Relaxed structures from a DFT study of an ordered monolayer of the carboxylic acid C13H23F3O2 (R-COOH → RCOO* + H*, R = 12,12,12-trifluorododecyl, H* on a surface anion) on bare rutile TiO2(110)

They can include metastable forms, forms that only their symmetry keeps from distorting, and reference structures, such as a clean host or a free molecule. Many lattices were held, and may come from another functional. Learned potentials proposed many of the starting structures, and made any amorphous part.

A slab (39 C, 9 F, 77 H, 58 O and 24 Ti atoms), relaxed in rev-vdW-DF2 with the first 36 atoms held:
207
Lattice="0.9315 8.7167 0 -8.5913 1.7433 0 0 0 48" pbc="T T F"
H -7.898 2.247 1
H -5.517 3.991 1
H -3.136 5.734 1
H -0.756 7.477 1
H -4.771 1.511 1.433
O -6.107 3.325 1.391
H -2.391 3.255 1.433
H -0.01 4.998 1.433
O -3.727 5.068 1.391
O -1.346 6.812 1.391
H -6.221 8.485 1.433
O -7.557 10.298 1.391
O -4.296 0.872 2.001
O -1.915 2.615 2.001
O 0.466 4.358 2.001
O -5.745 7.845 2.001
Ti 0 0 3.27
O -6.651 1.591 3.27
Ti -3.105 1.743 3.27
O -4.271 3.335 3.27
Ti -6.211 3.487 3.27
Ti -0.725 3.487 3.27
O -8.15 3.639 3.27
O -1.89 5.078 3.27
Ti -3.83 5.23 3.27
O -5.77 5.382 3.27
O 0.491 6.821 3.27
Ti -6.935 6.973 3.27
Ti -1.449 6.973 3.27
O -3.389 7.125 3.27
Ti -4.555 8.717 3.27
O -1.008 8.869 3.27
O -4.296 0.872 4.538
O -1.915 2.615 4.538
O 0.466 4.358 4.538
O -5.745 7.845 4.538
O -8.572 1.744 5.313
O -6.2 3.485 5.316
O -3.814 5.232 5.32
O -1.441 6.971 5.32
O -3.849 2.763 6.547
Ti -5.015 4.352 6.546
O -1.465 4.513 6.55
Ti -8.122 6.101 6.545
Ti -2.625 6.098 6.535
Ti -0.225 7.855 6.534
O -7.679 7.994 6.534
O -2.346 0.712 6.56
Ti -4.283 0.873 6.582
O 0.04 2.462 6.569
Ti -7.383 2.618 6.57
O -6.18 5.939 6.56
O -3.788 7.688 6.573
Ti -5.734 7.846 6.635
O -5.291 9.739 6.553
Ti -1.91 2.612 6.674
O -6.182 3.465 7.877
O -3.814 5.214 7.884
O -1.414 6.959 7.898
O -7.651 10.448 7.868
O -4.272 0.895 8.546
O 0.443 4.404 8.525
O -5.769 7.861 8.532
O -1.94 2.641 8.553
O -6.653 1.577 9.819
Ti -8.581 1.749 9.814
Ti -6.202 3.513 9.82
O -8.162 3.664 9.772
Ti -3.82 5.246 9.789
O -5.802 5.377 9.829
Ti -6.978 6.967 9.804
Ti -1.468 6.993 9.78
O -3.379 7.146 9.832
Ti -0.683 3.493 9.898
O -1.913 5.103 9.947
Ti -4.508 8.796 9.889
O -0.986 8.889 9.902
Ti -3.13 1.717 9.955
O -4.282 3.369 9.981
O 0.511 6.852 9.952
O -4.308 0.882 11.086
O 0.466 4.378 11.068
O -1.908 2.659 11.155
O -5.686 7.763 11.153
H -5.187 7.07 11.66
O -8.355 1.999 11.852
O -6.527 3.34 11.854
H -2.366 3.271 11.931
O -4.094 5.51 11.862
O -1.493 7.093 11.903
H 0.177 5.308 12.187
C -7.482 2.724 12.445
C -3.755 4.887 12.932
O -2.911 3.944 12.996
C -0.889 6.797 12.955
O 0.038 5.877 13.054
H -2.718 8.86 13.544
H -0.601 2.666 13.64
H -5.934 6.726 13.648
H -2.057 0.835 13.821
C -7.633 2.923 13.932
H -7.579 5.09 13.851
H -4.34 7.441 13.933
C -8.258 4.302 14.22
C -4.408 5.292 14.234
C -1.854 8.83 14.232
H -8.27 2.121 14.335
C -5.047 6.675 14.303
C -1.243 7.434 14.268
H -6.64 2.85 14.408
H -5.165 4.513 14.443
H -1.951 6.728 14.748
H -0.346 7.409 14.91
H -3.649 5.172 15.026
H -4.656 2.021 15.153
H -6.951 8.488 15.275
H -3.038 2.652 15.448
H -1.474 4.274 15.367
H -5.341 9.156 15.566
C 0.032 2.769 15.705
H 0.137 4.926 15.653
C -5.457 7.001 15.738
C -2.266 9.22 15.652
C -3.77 1.907 15.809
C -6.058 8.39 15.92
C -0.569 4.145 15.991
H -3.001 8.483 16.029
H -0.663 1.982 16.056
H -6.178 6.24 16.094
H -7.633 4.383 16.299
H -1.388 9.121 16.324
H -4.573 6.901 16.401
H -5.598 3.761 16.894
H -2.407 5.908 17.117
H 0.634 8.423 17.107
H -3.955 4.346 17.169
H -7.261 2.105 17.332
C -4.149 2.194 17.262
H -0.776 6.531 17.366
C -6.421 8.653 17.378
C -4.694 3.598 17.513
C -0.916 4.375 17.463
H -4.893 1.447 17.602
C -1.492 5.767 17.726
H -7.124 7.87 17.724
C -7.018 10.027 17.678
H -1.634 3.604 17.804
H -3.258 2.034 17.903
H -5.511 8.521 18
H -0.009 4.234 18.084
H -6.516 5.402 18.738
H -3.281 7.603 18.824
H -4.865 6.011 18.893
C -5.022 3.847 18.982
H -1.627 8.187 19.01
H -1.142 1.284 19.198
C -1.818 6.044 19.192
C -7.281 10.175 19.173
H -5.755 3.093 19.328
C -5.564 5.247 19.283
H -8.075 3.618 19.383
C -2.354 7.458 19.416
H 0.625 7.624 19.497
H -4.112 3.673 19.59
H -2.549 5.301 19.563
C -0.168 1.054 19.673
H -6.331 9.978 19.71
H -0.906 5.9 19.805
H -3.247 1.197 20.632
H -4.011 9.419 20.557
H -7.362 6.933 20.722
C -5.779 5.447 20.781
H -5.737 7.626 20.854
C -2.626 7.785 20.884
C -3.059 9.237 21.09
C -0.289 0.979 21.195
H -6.436 4.642 21.152
C -6.374 6.791 21.198
H -4.815 5.297 21.303
H -3.403 7.105 21.281
H -1.718 7.579 21.477
H -0.092 8.915 21.459
H -7.922 2.344 21.576
H -0.066 3.115 21.563
H -1.697 2.515 21.844
C -0.635 2.255 21.96
F -5.814 2.513 22.066
F -3.78 3.235 22.409
C -4.16 0.867 22.571
F 0.201 6.586 22.676
C -6.525 6.828 22.722
C -4.674 2.265 22.796
F -6.403 9.191 23.035
H -3.209 0.776 23.12
H -7.139 5.983 23.065
H -3.951 8.905 23.051
H -5.544 6.734 23.219
C -7.174 8.073 23.26
C -0.281 2.047 23.442
H -7.78 3.838 23.584
H -0.586 1.041 23.778
F -0.966 4.3 23.901
F -4.99 2.51 24.097
C -0.914 3.024 24.403
F -7.38 8.013 24.604
F -2.203 2.679 24.715
F -0.232 3.093 25.584

A slab (8 H, 52 O and 24 Ti atoms), relaxed in rev-vdW-DF2 with the first 36 atoms held:
84
Lattice="0.9315 8.7167 0 -8.5913 1.7433 0 0 0 48" pbc="T T F"
H -7.898 2.247 1
H -5.517 3.991 1
H -3.136 5.734 1
H -0.756 7.477 1
H -4.771 1.511 1.433
O -6.107 3.325 1.391
H -2.391 3.255 1.433
H -0.01 4.998 1.433
O -3.727 5.068 1.391
O -1.346 6.812 1.391
H -6.221 8.485 1.433
O -7.557 10.298 1.391
O -4.296 0.872 2.001
O -1.915 2.615 2.001
O 0.466 4.358 2.001
O -5.745 7.845 2.001
Ti 0 0 3.27
O -6.651 1.591 3.27
Ti -3.105 1.743 3.27
O -4.271 3.335 3.27
Ti -6.211 3.487 3.27
Ti -0.725 3.487 3.27
O -8.151 3.639 3.27
O -1.89 5.078 3.27
Ti -3.83 5.23 3.27
O -5.77 5.382 3.27
O 0.491 6.821 3.27
Ti -6.935 6.973 3.27
Ti -1.449 6.973 3.27
O -3.389 7.125 3.27
Ti -4.555 8.717 3.27
O -1.008 8.869 3.27
O -4.296 0.872 4.538
O -1.915 2.615 4.538
O 0.466 4.358 4.538
O -5.745 7.845 4.538
O -6.187 3.472 5.326
O -3.806 5.214 5.326
O -1.425 6.957 5.326
O -7.636 10.445 5.325
Ti -7.382 2.61 6.496
Ti -5.003 4.356 6.497
Ti -2.626 6.103 6.497
Ti -0.244 7.844 6.496
O -2.327 0.69 6.579
O 0.054 2.436 6.579
O -3.851 2.771 6.598
O -1.47 4.514 6.599
O -6.156 5.921 6.58
O -3.777 7.663 6.579
O -7.679 8.001 6.599
O -5.299 9.746 6.598
Ti -4.282 0.869 6.726
Ti -1.898 2.611 6.726
Ti -8.114 6.094 6.725
Ti -5.734 7.836 6.726
O -6.195 3.479 7.887
O -3.813 5.221 7.887
O -1.433 6.965 7.887
O -7.644 10.454 7.887
O -1.892 2.593 8.582
O -8.102 6.08 8.583
O -5.721 7.824 8.582
O -3.341 9.567 8.582
Ti -6.19 3.471 9.695
Ti -3.807 5.212 9.695
Ti -1.428 6.958 9.695
Ti -7.638 10.442 9.694
O -6.656 1.611 10.019
O -4.276 3.355 10.022
O -8.1 3.581 10.033
O -1.896 5.097 10.022
O -5.719 5.326 10.031
O 0.486 6.84 10.02
O -3.338 7.068 10.033
O -0.957 8.811 10.033
Ti -3.083 1.727 10.084
Ti -0.702 3.469 10.084
Ti -6.913 6.954 10.083
Ti -4.533 8.699 10.083
O -1.894 2.598 11.163
O -8.105 6.084 11.164
O -5.724 7.829 11.162
O -3.343 9.573 11.162

A slab (39 C, 9 F, 77 H, 58 O and 24 Ti atoms), relaxed in rev-vdW-DF2 with the first 36 atoms held:
207
Lattice="-10.9719 0 0 1.4492 -6.9734 0 0 0 48" pbc="T T F"
H -8.829 -6.47 1
H -6.449 -4.726 1
H -4.068 -2.983 1
H -1.687 -1.239 1
H -3.322 -5.462 1.433
O -7.039 -5.392 1.391
H -0.941 -3.719 1.433
O -4.658 -3.648 1.391
H -9.533 -1.975 1.433
O -2.277 -1.905 1.391
O -10.869 -0.162 1.391
H -7.152 -0.232 1.433
O -2.846 -6.102 2.001
O -0.466 -4.358 2.001
O -9.057 -2.615 2.001
O -6.676 -0.872 2.001
O -0.491 -6.821 3.27
O -5.202 -5.382 3.27
Ti -7.142 -5.23 3.27
Ti -1.656 -5.23 3.27
O -9.082 -5.078 3.27
O -2.821 -3.639 3.27
Ti -4.761 -3.487 3.27
Ti 0.725 -3.487 3.27
O -6.701 -3.335 3.27
O -0.441 -1.895 3.27
Ti -7.867 -1.743 3.27
Ti -2.381 -1.743 3.27
O -4.321 -1.591 3.27
O -9.032 -0.152 3.27
Ti -5.486 0 3.27
Ti 0 0 3.27
O -2.846 -6.102 4.538
O -0.466 -4.358 4.538
O -9.057 -2.615 4.538
O -6.676 -0.872 4.538
O -7.123 -5.244 5.307
O -4.734 -3.491 5.308
O -2.36 -1.753 5.313
O -10.951 -0.009 5.312
O -9.483 -4.523 6.547
Ti -5.935 -4.357 6.522
O -7.099 -2.774 6.535
Ti -1.162 -0.875 6.544
O -0.893 -6.264 6.553
Ti -8.306 -6.12 6.561
Ti -2.828 -6.102 6.621
O -4.768 -5.957 6.556
Ti -0.453 -4.372 6.628
O -2.391 -4.213 6.562
Ti -9.044 -2.637 6.564
Ti -3.545 -2.613 6.551
O -0.006 -2.474 6.561
O -4.719 -1.031 6.556
Ti -6.655 -0.871 6.59
O -8.604 -0.729 6.554
O -7.12 -5.222 7.856
O -4.748 -3.504 7.866
O -2.358 -1.75 7.871
O -10.959 -0.014 7.872
O -9.031 -2.644 8.526
O -6.666 -0.873 8.533
O -2.818 -6.097 8.56
O -0.466 -4.375 8.554
Ti -7.894 -1.718 9.718
O -4.316 -1.581 9.746
O -8.985 -0.166 9.746
Ti -7.126 -5.192 9.782
O -9.078 -5.093 9.793
Ti -4.735 -3.469 9.782
Ti -2.358 -1.746 9.8
Ti -10.948 -0.011 9.82
Ti -3.954 -6.914 9.894
O -5.191 -5.382 9.933
O -2.811 -3.66 9.86
Ti 0.676 -3.56 9.877
O -6.672 -3.346 9.903
O -0.438 -1.901 9.897
O -0.443 -6.84 9.955
Ti -1.656 -5.241 10.029
O -2.829 -6.143 11.118
O -0.405 -4.36 11.148
O -9.037 -2.617 11.071
O -6.66 -0.943 11.157
H -6.232 -1.644 11.697
O -7.34 -5.481 11.781
O -2.684 -1.887 11.822
O -9.098 -6.899 11.857
O -4.618 -3.068 11.874
H -9.055 -2.839 12.053
C -8.072 -6.339 12.38
C -3.701 -2.361 12.43
H -0.11 -4.495 12.759
H -5.66 -5.957 13.531
O -9.175 -3.235 13.595
H -8.831 -0.845 13.705
C -7.644 -6.745 13.77
O 0.014 -4.633 13.767
C -3.853 -1.989 13.889
H -4.268 -0.959 13.881
H -1.756 -1.524 14
C -6.466 -5.921 14.285
H -6.762 -4.858 14.344
C -9.92 -3.97 14.257
H -8.525 -6.705 14.435
H -4.605 -2.647 14.354
C -2.52 -1.995 14.643
H -2.199 -3.043 14.798
H -3.981 -5.461 15.332
C -5.914 -6.379 15.633
H -7.767 -3.227 15.614
H -7.001 -0.45 15.556
C -9.676 -4.203 15.735
H -9.358 -5.258 15.846
H -2.825 -0.199 15.808
C -2.559 -1.261 15.984
H -0.419 -1.009 15.981
C -4.778 -5.469 16.102
H -5.156 -4.428 16.156
H 0.33 -4.132 16.265
C -8.624 -3.257 16.308
H -9.029 -2.229 16.325
H -6.718 -6.389 16.398
H -3.349 -1.68 16.638
C -1.205 -1.342 16.689
H -0.98 -2.404 16.91
H -2.263 -4.877 17.15
H -3.759 -6.871 17.405
H -6.219 -2.646 17.41
C -4.174 -5.845 17.453
H -7.729 -4.67 17.686
C -8.119 -3.633 17.701
H 0.118 -6.447 17.782
H -9.916 -0.278 17.837
C -3.082 -4.871 17.897
H -3.492 -3.841 17.889
C -1.085 -0.536 17.98
H -4.973 -5.874 18.221
C -7.02 -2.679 18.176
H -7.429 -1.652 18.229
H -8.955 -3.629 18.429
C -10.655 -0.632 18.584
H -1.833 -0.893 18.715
H -10.411 -1.698 18.766
H -0.609 -4.182 19.001
H -4.522 -2.024 19.214
H -2.093 -6.197 19.294
C -2.514 -5.174 19.282
H -5.982 -4.07 19.473
C -6.407 -3.048 19.527
H -6.883 -6.54 19.67
H -9.279 -5.758 19.708
C -1.444 -4.178 19.73
H -1.865 -3.152 19.709
C -9.018 -6.821 19.88
H -3.339 -5.177 20.022
C -5.323 -2.067 19.98
H -5.754 -1.047 20.024
H -7.204 -3.085 20.294
C -7.596 -6.913 20.433
H -8.784 -1.002 20.603
H -0.209 -0.22 20.642
H -9.983 -3.444 20.878
H -0.472 -5.498 21.137
C -0.902 -4.479 21.127
H -2.847 -1.333 21.083
H -4.255 -3.419 21.298
C -4.713 -2.412 21.339
H -5.263 -5.868 21.599
H -7.635 -5.064 21.551
C 0.154 -3.48 21.603
H -0.28 -2.464 21.637
C -7.41 -6.131 21.731
H -1.741 -4.495 21.847
C -3.678 -1.392 21.816
H -4.144 -0.388 21.828
H -5.523 -2.473 22.092
C -6.005 -6.26 22.319
H -8.144 -6.489 22.476
H -7.217 -0.352 22.479
F -8.177 -2.76 22.662
H -9.815 -4.863 22.958
C 0.691 -3.865 22.984
H -1.329 -0.473 23.093
H -2.569 -2.655 23.194
C -3.121 -1.696 23.207
F -3.512 -5.221 23.437
H -6.069 -4.426 23.506
C -9.248 -2.913 23.522
C -5.882 -5.504 23.645
H -1.322 -6.598 23.687
H -0.121 -3.91 23.729
F -9.756 -1.651 23.718
C -2.221 -0.579 23.738
H -3.964 -1.84 23.908
C -4.525 -5.638 24.279
H -6.618 -5.874 24.379
F -4.225 -6.935 24.612
F -8.727 -3.317 24.713
F -9.415 -6.328 25.064
C -1.781 -0.827 25.183
H -1.13 -1.713 25.262
F -4.405 -4.899 25.419
C 0.421 -6.639 25.778
F -0.336 -5.492 25.804
H -2.658 -0.999 25.829
F 0.818 -6.879 27.058

A slab (39 C, 9 F, 77 H, 58 O and 24 Ti atoms), relaxed in rev-vdW-DF2 with the first 36 atoms held:
207
Lattice="-10.0405 8.7167 0 -4.7614 -3.4867 0 0 0 48" pbc="T T F"
H -7.898 2.247 1
H -5.517 3.991 1
H -14.108 5.734 1
H -11.728 7.477 1
H -7.152 -0.232 1.433
H -4.771 1.511 1.433
O -8.488 1.582 1.391
O -6.107 3.325 1.391
H -10.982 4.998 1.433
H -8.601 6.741 1.433
O -12.318 6.812 1.391
O -9.937 8.555 1.391
O -6.676 -0.872 2.001
O -4.296 0.872 2.001
O -10.506 4.358 2.001
O -8.126 6.102 2.001
Ti -2.381 -1.743 3.27
O -4.321 -1.591 3.27
Ti -5.486 0 3.27
Ti 0 0 3.27
O -1.94 0.152 3.27
O -6.651 1.591 3.27
Ti -8.591 1.743 3.27
Ti -3.105 1.743 3.27
O -10.531 1.895 3.27
O -4.271 3.335 3.27
Ti -11.697 3.487 3.27
Ti -6.211 3.487 3.27
O -8.15 3.639 3.27
O -12.862 5.078 3.27
Ti -9.316 5.23 3.27
O -10.481 6.821 3.27
O -6.676 -0.872 4.538
O -4.296 0.872 4.538
O -10.506 4.358 4.538
O -8.126 6.102 4.538
O -8.579 1.735 5.31
O -6.188 3.483 5.309
O -14.779 5.223 5.315
O -12.402 6.954 5.315
O -2.348 0.707 6.545
Ti -4.283 0.864 6.539
Ti -7.377 2.605 6.532
O -8.546 4.201 6.545
Ti -11.215 7.836 6.54
O -4.716 -1.032 6.553
Ti -9.758 0.861 6.55
O -6.219 1.018 6.551
O -10.935 2.452 6.563
O -3.848 2.758 6.559
O -12.429 4.5 6.575
Ti -13.593 6.098 6.561
Ti -8.111 6.094 6.554
O -10.047 6.244 6.559
Ti -6.661 -0.885 6.673
Ti -10.488 4.349 6.653
O -8.565 1.742 7.864
O -6.207 3.476 7.867
O -12.402 6.978 7.881
O -10.027 8.691 7.868
O -6.659 -0.89 8.542
O -4.29 0.868 8.53
O -10.458 4.361 8.565
O -8.123 6.086 8.552
O -4.34 -1.601 9.782
Ti -8.596 1.718 9.787
O -10.512 1.898 9.791
O -4.246 3.308 9.773
Ti -6.188 3.441 9.788
O -12.826 5.065 9.785
Ti -12.396 6.92 9.826
Ti -10.047 8.704 9.793
Ti -5.401 0.001 9.857
O -1.915 0.147 9.913
O -6.654 1.586 9.926
Ti -3.147 1.674 9.892
Ti -11.696 3.453 9.892
O -8.13 3.611 9.935
Ti -9.228 5.232 9.873
O -10.49 6.815 9.964
O -4.291 0.858 11.061
O -8.092 6.098 11.09
O -6.703 -0.823 11.19
O -10.49 4.344 11.159
H -7.152 -0.143 11.737
O -4.524 -3.282 11.798
O -5.941 3.687 11.81
O -2.759 -1.873 11.865
O -8.804 1.435 11.873
H -10.429 4.666 12.113
C -3.786 -2.423 12.393
C -5.049 4.351 12.434
H -8.24 6.36 12.606
H -6.311 -2.046 13.33
O -10.141 5.273 13.63
O -8.314 6.629 13.596
C -4.202 -2.014 13.786
H -4.052 -0.922 13.854
H -7.252 3.819 13.904
C -5.212 4.503 13.929
C -5.641 -2.409 14.129
H -0.978 -0.023 14.109
H -10.162 2.095 14.1
C -9.382 6.091 14.168
H -8.999 0.806 14.409
H -6.103 2.587 14.413
H -3.482 -2.469 14.492
C -6.346 3.662 14.514
H -3.465 1.479 15.071
C -6.101 -1.864 15.48
H -6.059 -0.757 15.468
H -11.727 6.415 15.461
C -9.595 6.577 15.585
H -9.511 7.679 15.58
H -8.739 3.476 15.781
H -2.779 0.059 15.87
C -2.751 1.167 15.859
C -6.654 4 15.972
H -6.799 5.095 16.062
H -10.954 5.017 16.193
C -10.927 6.121 16.163
H -8.743 6.223 16.195
H -5.396 -2.182 16.277
H -7.74 2.186 16.458
C -7.905 3.282 16.484
H -5.787 3.759 16.619
H -5.342 1.351 16.939
C -3.216 1.692 17.218
H -3.28 2.798 17.187
H -3.33 -2.293 17.324
C -11.24 6.688 17.545
H -11.259 7.795 17.504
H -10.412 3.193 17.591
H -4.484 0.007 17.699
C -4.554 1.112 17.68
C -8.332 3.701 17.891
H -8.469 4.8 17.917
H -2.444 1.458 17.98
H -12.548 5.058 18.085
C -12.581 6.166 18.059
H -10.435 6.423 18.259
H -9.479 1.933 18.403
C -9.626 3.03 18.354
H -7.52 3.486 18.612
H -7.088 1.137 18.87
H -5.107 2.715 19.029
C -4.98 1.613 19.061
H -5.078 -2.355 19.184
C -2.952 -2.032 19.434
H -3.024 -0.927 19.413
H -12.212 3.052 19.388
H -6.128 -0.128 19.645
C -6.263 0.97 19.59
C -10.125 3.541 19.705
H -10.256 4.639 19.654
H -4.159 1.427 19.784
C -4.279 -2.63 19.903
H -14.251 4.981 19.864
C -11.434 2.897 20.162
H -6.536 5.288 20.241
H -12.2 6.448 20.171
H -9.347 3.369 20.475
H -8.76 0.966 20.827
H -6.82 2.603 20.894
C -6.664 1.509 20.963
H -2.066 0.965 21.122
C -4.69 -2.207 21.312
H -4.778 -1.104 21.363
H -12.12 4.53 21.406
H -9.258 6.399 21.356
C -7.921 0.853 21.537
C -11.919 3.447 21.501
H -1.168 -0.462 21.649
H -7.753 -0.233 21.656
H -5.825 1.372 21.673
C -1.235 0.635 21.779
H -3.88 -2.472 22.019
C -8.404 6.228 22.036
H -8.227 5.139 22.058
H -11.109 3.356 22.245
F -5.855 4.339 22.687
H -8.532 2.541 22.785
C -8.306 1.465 22.888
H -3.709 0.629 23.155
C -1.567 0.952 23.236
F -11.072 6.122 23.25
H -6.413 -1.44 23.37
C -8.757 6.712 23.444
H -8.983 7.792 23.45
C -9.513 0.82 23.513
H -2.769 -0.815 23.576
H -7.481 1.375 23.614
C -2.841 0.273 23.738
F -4.546 2.981 23.804
H -5.48 -2.842 23.875
C -9.945 6.005 24.037
H -7.912 6.551 24.135
F -9.73 4.658 24.191
F -9.886 1.427 24.676
F -5.452 0.292 25.079
C -3.072 0.551 25.225
F -10.283 6.496 25.265
H -3.154 1.633 25.418
F -4.276 -1.463 25.692
C -4.319 -0.091 25.767
H -2.23 0.171 25.828
F -4.539 0.222 27.076

A slab (26 C, 6 F, 52 H, 43 O and 18 Ti atoms), relaxed in rev-vdW-DF2 with the first 27 atoms held:
145
Lattice="-8.5913 1.7433 0 1.4492 -6.9734 0 0 0 48" pbc="T T F"
H -6.449 -4.726 1
H -4.068 -2.983 1
H -1.687 -1.239 1
H -3.322 -5.462 1.433
H -0.941 -3.719 1.433
O -4.658 -3.648 1.391
O -2.277 -1.905 1.391
H -7.152 -0.232 1.433
O -8.488 1.582 1.391
O -0.466 -4.358 2.001
O -6.676 -0.872 2.001
O -4.296 0.872 2.001
O -5.202 -5.382 3.27
Ti -1.656 -5.23 3.27
O -2.821 -3.639 3.27
Ti -4.761 -3.487 3.27
Ti 0.725 -3.487 3.27
O -6.701 -3.335 3.27
O -0.441 -1.895 3.27
Ti -2.381 -1.743 3.27
O -4.321 -1.591 3.27
Ti -5.486 0 3.27
Ti 0 0 3.27
O -1.94 0.152 3.27
O -0.466 -4.358 4.538
O -6.676 -0.872 4.538
O -4.296 0.872 4.538
O -7.13 -5.227 5.314
O -4.749 -3.487 5.312
O -2.371 -1.739 5.312
Ti -5.938 -4.343 6.54
O -2.395 -4.208 6.54
O -0.016 -2.46 6.532
Ti -1.177 -0.883 6.538
O -6.229 1.02 6.54
O -0.896 -6.252 6.57
Ti -2.839 -6.102 6.61
Ti -0.46 -4.363 6.602
O -7.105 -2.769 6.56
Ti -3.555 -2.616 6.567
O -4.73 -1.028 6.564
Ti -6.667 -0.859 6.577
O -4.737 -3.51 7.869
O -2.359 -1.753 7.865
O -8.572 1.731 7.887
O -2.87 -6.073 8.536
O -0.468 -4.305 8.536
O -6.708 -0.836 8.534
Ti 1.437 -6.937 9.797
O -2.798 -3.629 9.817
Ti -4.764 -3.478 9.813
O -6.683 -3.289 9.837
Ti -7.859 -1.696 9.761
Ti -2.386 -1.71 9.81
O -4.345 -1.569 9.767
O -1.96 0.16 9.828
Ti -1.736 -5.228 9.906
Ti -5.441 0.024 9.948
O -5.23 -5.348 9.966
O -0.458 -1.872 9.971
O -2.842 -6.094 11.085
O -6.701 -0.85 11.121
O -0.4 -4.423 11.151
H 0.122 -5.092 11.667
O -4.521 -3.218 11.846
O -2.695 -1.876 11.825
O 1.228 -6.655 11.857
H -7.168 -0.247 11.901
C -3.654 -2.476 12.427
C -8.382 1.497 12.929
O -7.66 0.46 12.969
H -3.518 -0.09 13.585
H -7.045 -2.792 13.735
H -5.211 -0.585 13.657
H -0.153 -5.034 13.797
C -3.79 -2.214 13.904
C -4.223 -0.75 14.123
C 1.264 -6.623 14.263
C 0.826 -5.16 14.295
H -4.518 -2.917 14.338
H -2.806 -2.385 14.376
H -0.987 -0.3 14.666
H -6.465 -5.034 14.934
H -2.471 -5.23 15.234
H -4.181 -5.667 15.329
H -7.544 -0.831 15.329
H -0.651 -3.029 15.452
C -4.277 -0.359 15.598
C 0.729 -4.675 15.744
C -3.194 -5.859 15.792
C 0.345 -3.206 15.905
H -5.008 -0.997 16.133
H -3.294 -0.558 16.072
H -6.884 -3.098 16.24
H 0.006 -5.309 16.295
H -2.832 -3.332 16.881
H -4.548 -3.735 17.041
H -7.835 1.059 17.016
H -0.968 -1.051 17.155
C -3.212 -5.429 17.259
C 0.333 -2.773 17.372
C -3.545 -3.95 17.463
C 0.025 -1.291 17.585
H -2.223 -5.641 17.713
H -7.27 -1.257 17.822
H -5.389 0.923 17.818
H -0.4 -3.386 17.934
H -3.08 -1.433 18.563
H -6.607 -4.02 18.681
H -4.8 -1.795 18.749
H 0.256 -6.088 18.855
C -3.501 -3.524 18.93
C 0.065 -0.87 19.053
C -3.796 -2.04 19.151
C 1.251 -6.352 19.267
H -2.502 -3.759 19.345
H -4.217 -4.134 19.515
H -7.536 0.617 19.476
H -0.67 -1.463 19.631
H -3.243 0.452 20.255
H -6.724 -2.123 20.398
H 0.124 -4.141 20.512
H -4.974 0.136 20.453
C -3.718 -1.627 20.622
C -7.268 -4.19 20.735
C -3.976 -0.135 20.838
C -7.497 -2.693 20.944
H -2.722 -1.89 21.023
H -6.284 -4.477 21.151
H -4.442 -2.222 21.21
H 0.577 -6.509 21.317
F -1.88 -4.467 21.778
F -6.95 -0.042 21.931
C -3.868 0.247 22.316
F -3.949 -4.863 22.363
C -7.452 -2.319 22.428
F -0.443 -2.245 22.415
C -2.659 -5.263 22.583
C -7.743 -0.865 22.693
H -2.859 0.018 22.7
H -6.454 -2.527 22.849
H -4.586 -0.317 22.932
H 0.412 -4.648 23.011
F -2.359 -4.922 23.875
F -7.515 -0.525 24
